Q: What does LAK + a wind-force scattering model give for the exchange of a host Cu atom with a neighboring Cu vacancy in Al2Cu in I4/mcm (d = 2.4 Å, Δ(x, y, z) = (0, 0, -0.5) in fractional coordinates) (remark: the same calculation in r2SCAN missed its lab check)?
A: The K (= Z*w·ρ, j ∥ jump direction, negative along the electron flow) is -159 μΩ cm.

Q: What does PBEsol + a wind-force scattering model give for the exchange of a host Al atom with a neighboring Al vacancy in LaAl2 in Fd-3m (d = 2.88 Å, Δ(x, y, z) = (0, 0.25, 0.25) in fractional coordinates) (remark: the same calculation in r2SCAN missed its lab check; may not be converged; its sign is often wrong in transition metals)?
A: The K (= Z*w·ρ, j ∥ jump direction, negative along the electron flow) is -80 μΩ cm.